First-principles data

Task: estimate the r2SCAN meta-GGA result for a Ga atom (bonded to 4 O; 3.67 Å from the defect) at interstitial H (charge -1; as a hydroxyl; nearest metals Ga at 2.4 Å, Ga at 2.5 Å, Ga at 2.5 Å, Ga at 2.7 Å and Ga at 2.9 Å) in amorphous Ga-Zn oxide (Ga:Zn = 5:1) (remark: not checked against measurements; a learned potential made the glass; metals trap two of the electrons; includes a lasting rearrangement of the glass; without the cell's charged background, about 0.2 eV higher per unit of positive charge; with the core hole its sign may differ).
Answer: initial-state contribution to the Ga 1s binding energy shift from the average over Ga atoms in the defect-free film 0.46 eV and initial-state gallium 1s core-electron binding energy minus that of the same atom without the defect 0.11 eV